DFT results

r²SCAN + T-matrix and Boltzmann transport predicts that Al_C in 3C-SiC (defect charge +3, 2S = 2, off-center Al (vacancy-interstitial-like geometry), n_def = 1×10²⁰ cm⁻³, phonon-carrier scattering not included) (remark: this method missed its lab check on dopants that give free carriers; the defect's scattering is probably a little low; leaves out scattering by the defect's spin or reorientation) has a mode-averaged phonon-defect scattering rate at 2 THz with only the interatomic force constants (IFCs) perturbed of 0.94 ns⁻¹, a mode-averaged phonon-defect scattering rate at 3 THz with only the interatomic force constants (IFCs) perturbed of 6.6 ns⁻¹, a mode-averaged phonon-defect scattering rate at 4 THz with only the interatomic force constants (IFCs) perturbed of 39 ns⁻¹, a mode-averaged phonon-defect scattering rate at 6 THz with only the interatomic force constants (IFCs) perturbed of 360 ns⁻¹, a mode-averaged phonon-defect scattering rate at 8 THz with only the interatomic force constants (IFCs) perturbed of 180 ns⁻¹ and a mode-averaged phonon-defect scattering rate at 12 THz with only the interatomic force constants (IFCs) perturbed of 170 ns⁻¹.